Simulation summary

La2RbCsO4 in P-6m2, no. 187, +1.5% equibiaxial strain in (0001) / r2SCAN / min. optical phonon freq. at Γ (imag. as negative): 34.22 cm-1 / direction-averaged optical dielectric constant: 3.693 / directionally averaged long-wavelength refractive index: 1.922 / birefringence (n_e − n_o): -0.124